Q: What does HSE06 give for Na3H6TaO7 (space group R3)?
A: The theoretical Eg (direct) is 6.272 eV.

Q: What does PBEsol give for trigonal B2NP (space group #156) (remark: doubtful: the gap is so narrow that the bands may be crossed or inverted)?
A: The theoretical Eg (direct) is 0.884 eV.

Q: What does PBE give for beta-Ge3N4 (space group #176) (ε_[1-100] = +1.5%, uniaxial)?
A: The theoretical Eg (direct) is 1.477 eV.

Task: estimate the r²SCAN result for cubic Cs2InAlH6 (space group #225).
Answer: theoretical Eg (direct) 1.516 eV

Q: What does HSE06@PBE give for In3GaO6 (space group R3) (+2.4% uniaxial strain along [0001], other dimensions held)?
A: The theoretical Eg (direct) is 2.550 eV.

Task: estimate the LDA result for monoclinic AlIn2Ga3N6 (space group #8).
Answer: theoretical Eg (direct) 1.198 eV

Task: estimate the GW (G0W0 from PBE) result for tetragonal Hf2TiSiO8 (space group #119).
Answer: theoretical Eg (direct) 6.115 eV

Task: estimate the revPBE result for tetragonal Pb2HfTiO6 (space group #123).
Answer: theoretical Eg (direct) 1.712 eV

Task: estimate the revPBE result for rhombohedral CaMgS2 (space group #166) (at the lattice parameters of SrMgS2).
Answer: theoretical Eg (direct) 2.985 eV

Q: What does GW (G0W0 from PBE) give for AlNbO4 (space group Cmmm) (+3% uniaxial strain along [001], other dimensions held)?
A: The theoretical Eg (direct) is 3.121 eV.

Q: What does r²SCAN+D3(BJ) give for Ga2SeS (space group R3m) (+3.38% shear strain between [1-100] and [0001])?
A: The theoretical Eg (direct) is 1.746 eV.

Q: What does LDA give for rhombohedral ZrSnPtSe6 (space group #146) (under biaxial strain of +0.8% in the (0001) plane)?
A: The theoretical Eg (direct) is 0.582 eV.